- CoSnGe (F4̄3m), point defect As_Ge, substitution level 1/8: optPBE-vdW density of states within about 0.4 eV of the Fermi energy 0.600 states/eV per atom
- Al₂Pd₈Hf (Immm): SOGGA density of states within about 0.4 eV of the Fermi energy 0.358 states/eV per atom
- AlInTe₃ (R3m): rVV10 (remark: doubtful: the result may have an error that comes from the set-up or the analysis) density of states within about 0.4 eV of the Fermi energy 0.353 states/eV per atom
- Al₃Cu₈Ru (P3m1), point defect Au_Cu (site 1 of 8), with 3.12% gold: vdW-DF3-opt2 density of states within about 0.4 eV of the Fermi energy 0.373 states/eV per atom
- PbIr₄Ge₃ (Pm): r2SCAN-L density of states within about 0.4 eV of the Fermi energy 0.421 states/eV per atom
- La4Pd2Sn5 (C2/m): vdW-DF-C09 density of states within about 0.4 eV of the Fermi energy 0.531 states/eV per atom
- NbMo2SiC4 (P3m1), Ge substituting for C (next to 3 Nb and 1 Si), 1 in 16: PBEsol density of states within about 0.4 eV of the Fermi energy 0.504 states/eV per atom
- Al₆PdGe₂ (P31m), point defect V_Al× (12-fold site), calculated in a cell of 27 atoms: optB88-vdW density of states within about 0.4 eV of the Fermi energy 0.279 states/eV per atom